Simulation summary

Compound; Theory; Remark; TS Ta···F distance (bond cleavage) [angstrom]; F-H bond length in the transition state (forming bond) [angstrom]; Rigid-slab imaginary frequency at the first-order saddle point, given as a positive number [cm^-1]; q_Bader(ads) at the TS [e]; ZPVE correction to the forward barrier height [eV]
Ta(NH2)F3_ad + H_ad → Ta(NH2)F2_ad + HF_ad on TaN(10-11) (ε phase, N-terminated); rev-vdW-DF2; "freeing the products takes more than this barrier; a reactant or product has no intact minimum"; 3.21; 0.99; 38; -0.31; 0.03